First-principles data

Formula; Space group; Case; Method; Remark; Result; measured
silver mercury tin telluride (Ag2HgSnTe4); I-42m; -; r2SCAN+rVV10; with most of the surface rearranged; "elongation ratio of the Wulff shape 1; ECS flatness 1.14; Wulff area ratio A_{hkl}/A_total for the dominant form 49 %; surface energy weighted by Wulff facet area fractions 0.357 J/m2; formation energy E_f of 5 nm NPs -0.044 eV/atom; Wadell sphericity of the Wulff polyhedron 0.93"; -
Pb2SiS4 (lead thiosilicate); P2_1/c; -; r²SCAN; -; "density 5.24 g cm⁻³; energy above the lowest-energy combination of other phases 5 meV per atom; cohesive energy of the solid 3.91 eV/atom"; density 5.44 g/cm³ (monoclinic, directly measured density)
anti-K2NiF4-type Ca4Bi2O; -; O vacancy; the study of a defect (r2SCAN+rVV10, against HSE06's band edges); -; ΔE_f of the defect at midgap under optimal growth conditions for its formation 0.04 eV; -
L12 MnPt3; -; double counting: fixed, kelvin: 600; r2SCAN+DMFT at 600 K with a fixed double counting; -; magnetic-ion share of the DMFT DOS at the gap edge where that share is smaller (0 if gapless or if a wide band sets the gap) 0.00 %; -
chromium tungsten molybdenum oxide (CrW12Mo11O48); Cmmm; -; r2SCAN+U; -; bulk modulus B_0 234 GPa; -
niobium antimonide (Nb3Sb); Pm-3n; (1 1 1) surface; r²SCAN; -; workfunction 3.81 eV; -
Cu4TeS3; Pmn2_1; -; r²SCAN; -; magnetization M 0.00 Bohr magnetons per atom; -
CdIn4As4Se; R3m; -; r2SCANh; -; formation enthalpy -0.49 eV/atom; -